## TiGeSi (space group Fdd2)
r2SCAN results
room-temperature resistivity: 13 micro-ohm cm

## Mg2NbRh4In (space group P4/mmm)
PBEsol results
enthalpy of formation: -0.5 eV per atom

## tetragonal VMg4O5 (space group No. 87)
TASK results
remark: not the ground state
largest atomic spin magnetic moment: 2.724 μ_B

## rhombohedral SnGeSeTe (space group No. 160), at 0.5 GPa
DD-r2SCANH results
calculated smallest direct gap: 0.623 eV

## orthorhombic PdLa2Si (space group No. 38), on the lattice of La2CuSi
r2SCAN results
D(E) averaged from about 0.2 eV below to about 0.2 eV above EF: 0.780 states/eV per atom
⟨vF⟩: 2.499 10⁵ m/s
direction-averaged ωp: 2.416 eV
direction-averaged ρλ: 26.03 10⁻¹⁶ Ω m²

## RbSc2F7 (space group Cmmm)
MS0 results
average electron effective mass: 2.51 m_0

## monoclinic Cd2K2STe2 (space group No. 12)
r2SCAN results
static relative permittivity: 11

## ZrTaFe2 (space group P4/mmm), on the lattice of ZrTaRu2
PBEsol results
remark: without LO-TO splitting
top zone-centre optical mode: 193 1/cm

## tetragonal In2Rh (space group No. 140)
BEEF-vdW results
D(E) averaged from about 0.4 eV below to about 0.4 eV above EF: 0.527 states/eV per atom

## CoAsS (space group Pmn21)
r2SCAN results
wavenumber of the lowest-lying optical phonon at the Brillouin zone centre (negative if imaginary): 161.6 1/cm

## PtB (space group Pnma)
PBEsol results
electron-phonon interaction constant lambda: 0.367
electron mean free path (EMFP) at 300 K: 8.723 nm

## trigonal In6PBi4Sb (space group No. 156)
WC results
cell volume per atom: 35 Å³/atom

## monoclinic HfMg2S3O (space group No. 8)
HSE12s results
vt (polycrystal): 2.587 km s⁻¹
Debye temperature from elastic wave velocities: 309.3 K

## NbFePtPd (space group I-4m2)
PBEsol+DMFT results
calculated band gap: 0.0 eV

## MgNiP (space group P-6m2)
LDA results
D(E) averaged from about 0.2 eV below to about 0.2 eV above EF: 0.385 states/eV per atom
⟨vF⟩: 7.238 10⁵ m/s

## cubic Sc4PSe3 (space group No. 221), +2% biaxial strain in the (111) plane, other dimensions held
PBEsol results
wavenumber of the lowest-lying optical phonon at the Brillouin zone centre (negative if imaginary): 71.51 1/cm

## rhombohedral HfBi2CdO6 (space group No. 146)
SevenNet-0 (machine-learned potential) results
polycrystalline shear modulus in the Voigt-Reuss-Hill approximation: 24.20 GPa
E_VRH: 66.22 GPa
C11: 149.8 GPa
C12: 100.8 GPa
C13: 48.91 GPa
C33: 97.82 GPa

## orthorhombic Cd3BeSeTe3 (space group No. 25)
PBEsol results
vt (polycrystal): 1.731 km s⁻¹
Debye temperature from elastic wave velocities: 187.8 K

## L12 Co3Ti, +1.5% biaxial strain in the (001) plane
r2SCAN results
remark: doubtful
wavenumber of the lowest-lying optical phonon at the Brillouin zone centre (negative if imaginary): 182.2 1/cm

## tetragonal TlTa3 (space group No. 123), at 3 GPa
PET-OMat-S (machine-learned potential) results
cell volume per atom: 19 Å³/atom

## orthorhombic ZnNiLa2Si2 (space group No. 25)
r2SCAN results
electron-phonon interaction constant lambda: 0.570
electron mean free path (EMFP) at 300 K: 3.143 nm

## Ir2P2TeS (space group P21)
r2SCAN results
cell volume per atom: 17 Å³/atom

## cubic PbInTi6 (space group No. 200)
r2SCAN results
remark: without LO-TO splitting
top zone-centre optical mode: 325 1/cm

## Cd2SeS (space group P-4m2), 1 + 1 superlattice
AM05 results
calculated band gap: 0.8 eV

## Hf4TiS6Se4 (space group P3m1), +1% uniaxial strain along [1-100], other dimensions held
rVV10 results
wavenumber of the lowest-lying optical phonon at the Brillouin zone centre (negative if imaginary): -32.19 1/cm

## tetragonal In2Ca3O6 (space group No. 139)
vdW-DF2 results
cell volume per atom: 16 Å³/atom

## CuInGa4Te8 (space group P-42m)
PET-OMAD-S (machine-learned potential) results
remark: without LO-TO splitting
top zone-centre optical mode: 227 1/cm

## tetragonal VGe2 (space group No. 139)
optB88-vdW results
cell volume per atom: 15 Å³/atom

## orthorhombic In3Ga2AsBi4 (space group No. 44)
r2SCAN results
enthalpy of formation: -0.1 eV per atom

## hexagonal NiBaO3 (space group No. 186), +2% biaxial strain in the (0001) plane, other dimensions held
r2SCANh results
calculated band gap: 2.8 eV

## orthorhombic MoScN3 (space group No. 40), +3% biaxial strain in the (100) plane
DD-RSH-CAM results
calculated band gap: 2.0 eV

## CaYPt4In2 (space group P-6m2)
r2SCAN results
calculated band gap: 0.0 eV